Simulation summary

PBEsol on rescaled r2SCAN geometries predicts that the C–vacancy complex in Os (osmium) (#194) (remark: not checked against measurements) has a common logarithm of the vacancy content per matrix atom that puts half of the C in C–vacancy complexes at 100 °C of -25.6, a common logarithm of the vacancy content per matrix atom that puts half of the C in C–vacancy complexes at 400 °C of -14.6 and a common logarithm of the vacancy content per matrix atom that puts half of the C in C–vacancy complexes at 800 °C of -9.6.

RPBE//rev-vdW-DF2 predicts that SiHCl3 adsorbed on Si-terminated CoSi2(111) precovered with 3.4 acac per nm² (1.49 nm² cell, acac: acetylacetonate) (remark: the same calculation in rev-vdW-DF2 missed its lab check on clean surfaces; the layer rearranges into a lower form than its reference; the layer has a lower arrangement that the search missed; the clean surface's cell may differ in width) has a ΔE<sub>ads</sub> relative to the clean surface (positive = weaker adsorption) of -0.02 eV.